Calculated properties

Crystal & Method & Work function [eV] \\
\hline
L10-ordered MnGa (201) & r²SCAN & 4.33 \\